Computed values

- indium zinc oxide (amorphous, 1 In per 2 Zn), O atom (bonded to 1 In and 3 Zn; 3.14 Å from the defect) at an O vacancy holding one H (charge +1; as H on metal; the missing O was bonded to 2 In and 2 Zn; nearest metals Zn at 2.0 Å, Zn at 2.1 Å, In at 2.1 Å, In at 2.4 Å and Zn at 3.4 Å): LAK on r2SCAN geometries (remark: such values missed their lab check; a learned potential made the glass; the sign means little, as η is near 1) C_Q (e²qQ/h) of ¹⁷O -1.35 MHz
- the gas-phase dissociative ionization e⁻ + PMe2(NHMe) → PMe2 + NHMe⁺ (rearranged) + 2 e⁻: PBE0-D3(BJ)//ωB97X-D3(BJ) (remark: not checked against measurements) thermodynamic threshold energy at 0 K 9.15 eV
- CoSi2 (Fm-3m), free-standing 1.24 nm thick (100) film, 9 atomic layers, both faces Si-terminated, with 7.1 N atoms/nm² adsorbed in an ordered layer on the top face: r2SCAN meta-GGA (remark: this method missed its lab check on elements' work functions) average work function of the top and bottom surfaces 4.90 eV
- interstitial B at the Σ11 (113)[1-10] symmetric tilt grain boundary in L12 Al3Sc, one solute per 1.11 nm² of boundary area: RPBE (remark: not checked against measurements) interstitial segregation energy from bulk Al₃Sc at the lowest-energy segregation site (negative if exothermic) -1.29 eV